Simulation summary

| Compound | Space group | Case | Theory | Q_Bader(B), q = +3 [e] | Q_Bader(B), q = -3 [e] |
|---|---|---|---|---|---|
| galena (lead sulphide) | Fm-3m | B_{S} defect | r2SCAN+rVV10 | 1.14 | -1.08 |